{"formula": "aqueous conversion of [Hf(C2H5O2)(OH)3(H2O)] (distorted octahedral, singlet, ligand bound by 1 alcohol O and 1 alcohol OH, protonated at coordinated alcohol O) to [Hf(C2H5O2)(OH)3(H2O)2] (octahedral, singlet, ligand bound by 1 alcohol O, protonated at alcohol O)", "case": "balanced by liquid water; ligand, in any protonation state: ethylene glycol", "xc": "PBE0-D3(BJ)/SMD//B3LYP-D4 with no outer waters", "remark": "not checked against measurements", "standard Gibbs energy change at 25 °C [kJ/mol]": 7.0}
{"formula": "the aqueous conversion of [Ge(C3H2O4)2(H2O)2] (octahedral, singlet, ligand bound by 4 carboxyl O) to [Ge(C3H3O4)2(OH)2(H2O)] (trigonal bipyramidal, singlet, ligand bound by 2 carboxyl O, protonated at carboxyl O ×2)", "case": "balanced by liquid water; ligand, in any protonation state: malonate", "xc": "LC-ωPBE-D3(BJ)/SMD//B3LYP-D4 with no outer waters", "remark": "not checked against measurements", "standard Gibbs energy change at 25 °C [kJ/mol]": 24.0}